{"compound": "thermal ALD of iridium from (1,3-butadiene)(cyclopentadienyl)iridium and H2O2 on Ir(111)", "system": "doses: 10 Pa for 2 s then 100 Pa for 10 s, with 5 s purges", "method": "a mean-field microkinetic model on rev-vdW-DF2 (worse than guessing on published processes)", "remark": "this model missed its lab check; the model has no sink for the precursor's carbon, so any that stays limits growth; etching; that may be false, as this functional puts deposition too far uphill; the outcome rests on a by-product's vapour pressure, which is very unsure; etching may be this functional's error", "net Ir growth per cycle (400 °C) [atoms/nm²]": -4.8}